With r²SCAN, we obtain for LiP3O8 (C2/m) a mean first-shell distance at the P site of 1.602 Å.

Calculations on Ga4P3F3 (Cm) with r²SCAN yield a mean first-shell distance at the P site of 2.357 Å.

With rVV10, we obtain for C4H4P8 (P21/c) a mean first-shell distance at the P site of 2.127 Å.

Calculations on CsPH (C2/m) with r²SCAN yield a mean first-shell distance at the P site of 1.432 Å.

With rev-vdW-DF2, we obtain for Mn2CP2O2 (C2/m) a mean first-shell distance at the P site of 1.629 Å.

With HSE06+D3, we obtain for ordered PSe1.5S0.5 (Cm) (remark: doubtful: the result may have an error that comes from the set-up or the analysis) a mean first-shell distance at the P site of 2.416 Å.

Calculations on C18H10Cl2P2O4 (P21/c) with r2SCAN+D3(BJ) yield a mean first-shell distance at the P site of 1.768 Å.

With r²SCAN, we obtain for Sr2GaSiP (P21/m) a mean first-shell distance at the P site of 2.286 Å.